Computed values

Task: estimate the HSE06 result for monoclinic Gd2Th2UO10 in C2/m, no. 12.
Answer: calculated energy gap 3.41 eV

Task: estimate the HSE06 result for monoclinic CsGa3Th3Te3 in C2/m, no. 12.
Answer: calculated energy gap 0.00 eV